Calculated properties

Calculations on an F atom (bonded to C, and to W of the surface; one of 3 alike) of intact adsorbed hexafluorobutadiene on bare W(110) (coverage 0.88 per nm²) with PBEsol ΔSCF on r2SCAN+rVV10 geometries (remark: not checked against measurements; at best metastable, as a reacted form is lower) yield a core-level F 1s binding-energy shift (relative to F bonded to C in gaseous C4F6, a mean over 3 such atoms, after adding the adsorbate-free surface's work function) of -3.92 eV. With rev-vdW-DF2, we obtain for the band of the free O-H stretch of hydrogen-bonded OH2 bonded to Mg (one mode per cell) at the reacting site before the step Mg-O-H* + HfCl4 → Mg-O-HfCl3* + HCl (earlier: MgCp2 binds at O-H and loses Cp as CpH, then H2O replaces the grafted group's Cp with OH, releasing CpH) on α-cristobalite SiO2(101) with 4.9 single silanols per nm² (1.6 nm² cell) (remark: not checked against measurements; other bonds also changed, which the equation doesn't show) an infrared intensity (per cell, field normal to the surface) of 34 km/mol.